| crystal | space group | case | theory | result |
|---|---|---|---|---|
| ZrCuNaS3 | Cmcm | interstitial H (H_i) | r2SCAN with HSE06 band edges | number of unpaired electrons (q = +1) 0.00; number of unpaired electrons (q = 0) 1; number of unpaired electrons (q = -1) 0.00 |
| cubic Dy2O3 | - | interstitial Zn (Zn_i) | r2SCAN with HSE06 band edges | number of unpaired electrons (q = +2) 0.00; number of unpaired electrons (q = 0) 0.00; number of unpaired electrons (q = -1) 1; number of unpaired electrons (q = -2) 0.00 |